{"compound": "BaTh3As4", "space_group": "P63/mmc", "method": "r2SCAN+rVV10", "density [g/cm³]": 8.10, "energy above competing phases [meV/atom]": 7, "cohesive energy [eV/atom]": 5.76, "states at Fermi level [per eV per atom]": 0.37}